Simulation summary

Al3As2Sb (space group Imm2) / DFT (LDA) / computed band gap: 0.99 eV
AlGa3N3P (space group R3m) / hybrid DFT (HSE06) / computed band gap: 0.90 eV